When rubidium nickel tribromide(101̄0) (space group P6₃/mmc) (12.5 Å film) is calculated with SevenNet-l3i5 (machine-learned potential) (remark: not the ground state), the γ_surf is 0.1 J/m². When a neutral Tl vacancy in Fr2TlTaO4 (space group Imm2) (32-atom cell, from the pure elements) is calculated with r2SCAN+D3(BJ), the defect formation enthalpy ΔH_f is 2.0 eV. When HgZnO₂(110) (space group I4̄2d) (8.8 Å film) is calculated with vdW-DF3-opt1 (remark: doubtful: it includes the strain energy of another functional's geometry), the γ_surf is 0.7 J/m². When Sr₆SnGeO₂ (space group Imm2) is calculated with MACE-MPA-0 (machine-learned potential), the G_H is 31.91 GPa, the Young's modulus (Voigt–Reuss–Hill average) is 78.17 GPa, the highest zone-center phonon frequency of the computed cell is 294.6 cm⁻¹, the E_mix (ref. Sr₃GeO and Sr₃SnO, both Imma) is 6.834 meV/atom, the VRH Poisson's ratio is 0.225 and the longitudinal wave velocity of the polycrystalline aggregate is 4.388 km s⁻¹. When Ta₅W₄ (space group I4/mmm) is calculated with PET-OMAD-S (machine-learned potential), the V/N is 17 Å³ per atom. When Ag₃Sn₄(001) (space group C2/m) (16.6 Å film) is calculated with HSE12s, the computed band gap is 0.0 eV. When a neutral missing Ti atom in HfTi₄N₄ (space group I4/m) (36-atom cell) is calculated with DFT-HSE06, the electronic DOS in a window of about ±0.4 eV centered on the Fermi energy is 0.306 states/eV per atom. We ran DFT (LDA) on the (010) surface of Pb3SnS4 (space group P21/m) (4.1 Å film) and found that its ionization energy is 5.0 eV. We ran DFT-r2SCAN on Co₂Pt(100) (space group C2/m) (3.9 Å film) and found that its total magnetic moment per atom is 1.6 μB per atom. We ran SOGGA11 on Y substituting for Ba (9-fold site) in Ba3Hf2O7 (space group I4/mmm) (1 in 6) and found that its total spin moment per cell is 1 μB and its highest spin magnetic moment among all atomic sites is 0.219 μB. We ran r2SCAN+rVV10 on a neutral Mn-on-Ga antisite in Mn4ZnGaC2 (space group P-6m2) (32-atom cell) and found that its electronic DOS in a window of about ±0.4 eV centered on the Fermi energy is 0.403 states/eV per atom, its spin polarization near the Fermi level is -29.20 %, its total spin moment per cell is 43.06 μB and its highest spin magnetic moment among all atomic sites is 3.933 μB. We ran DFT-HSE06 on a (010) film of Tl2Se5 (about 12 Å thick) and found that its ionization energy is 5.0 eV.